* solid Sn(Me)Cl3, molecular crystal, space group Pna21: r2SCAN+rVV10//rev-vdW-DF2 (remark: the same calculation in rev-vdW-DF2 missed its lab check on differences between like compounds; melting and decomposition are ignored) vapour pressure at -25 °C expressed as log₁₀(p/Pa) -0.4, vapour pressure at 25 °C expressed as log₁₀(p/Pa) 2.1, vapour pressure at 75 °C expressed as log₁₀(p/Pa) 3.8, temperature giving 1 Torr saturation vapor pressure over the solid 299 K